When monoclinic Pb₂YRuO₆ (C2/m, no. 12) is calculated with HSE, the calculated energy gap is 1.5 eV. We ran r²SCAN on hexagonal LiMo₃N₄ (P6₃/mmc, no. 194) and found that its calculated energy gap is 0.0 eV. We ran HSE on rhombohedral AuScO₂ (R3̄m, no. 166) and found that its calculated energy gap is 3.0 eV. When stannite Cu2HgSiTe4 (I-42m) is calculated with HSE, the calculated energy gap is 0.8 eV.